| Compound | Space group | System | Functional | Result |
|---|---|---|---|---|
| MoNi2 | Cmcm | - | SevenNet-0 (machine-learned potential) | E_form -0.14 eV atom⁻¹ |
| Nb3Si2 | P4/mbm | (100) surface, 16.8 Å film | HSE06 | work function Φ 4.25 eV |
| ordered Ba₀.₇₅Sr₀.₂₅Mg₂ | R3m | neutral Mg self-interstitial (Mgᵢ), 48-atom simulation cell | HSE06 | density of states N(E) averaged over approximately EF ± 0.4 eV 0.715 states/eV per atom |
| BaNiSb(001) surface | P2₁3 | 3.4 Å slab | r2SCAN | surface formation energy 0.66 J/m2 |
| Hf₃GeCN | P3̄m1 | - | optPBE-vdW | density of states N(E) averaged over approximately EF ± 0.4 eV 0.318 states/eV per atom |
| La₂GeMoO₈ | I4̄ | neutral Ge vacancy (V_Ge), relative to the pure elements, supercell of 48 atoms | r2SCAN | E_form 11.44 eV |
| D019 WCo3 | P63/mmc | Cd substituting for W, 1 in 6 | r2SCAN | density of states N(E) averaged over approximately EF ± 0.4 eV 0.765 states/eV per atom; spin polarization ratio near the Fermi energy -36.41 %; net magnetic moment of the simulation cell (spin only) 9.871 μ_B; highest spin magnetic moment among all atomic sites 0.831 μ_B |
| Ni2AuIn2 | P4/mbm | - | HSE06 | density of states N(E) averaged over approximately EF ± 0.4 eV 0.343 states/eV per atom |
| Ca₄HfNb₃N₈ | R3̄m | neutral H in an interstitial position (Hᵢ), relative to the pure elements, supercell of 32 atoms | r2SCAN | E_form 1.10 eV |
| CuLi4 | I4/m | - | r2SCAN+SOC | calculated VBM–CBM gap 0.00 eV |
| Sr₂In₃Bi₂ | C2/m | - | PBEsol | V/N 31.1 Å³/atom |
| Fe₃Co₂Pt₄Ni | Pmm2 | - | EAM (force field) | frequency of the lowest Γ-point optical mode (negative values denote imaginary frequencies) 29.75 1/cm |